Calculated properties

When CuGeSr (No. 187) is calculated with DFT (r2SCAN), the a-axis lattice constant is 4.159 Å and the lattice parameter c is 4.668 Å.

When a Fe dopant on an Ir site in F₆IrZn (No. 148) (1 of 4 replaced) is calculated with DFT (r2SCAN), the a-axis lattice constant is 5.018 Å, the lattice parameter c is 13.77 Å, the mean distance between the dopant and its 6 nearest neighbours is 1.947 Å and the relative change in volume per atom is 0.650 %.

When a Ga dopant on a Cd site (site 2 of 2) in CdMgSe₂ (No. 8) (1 of 8 replaced) is calculated with DFT (r2SCAN), the a-axis lattice constant is 14.16 Å, the b-axis lattice constant is 4.280 Å, the lattice parameter c is 7.373 Å, the mean distance between the dopant and its 4 nearest neighbours is 2.575 Å and the relative change in volume per atom is -0.062 %.

We ran DFT (r2SCAN) on HfN (No. 194) and found that its a-axis lattice constant is 3.144 Å and its lattice parameter c is 5.428 Å.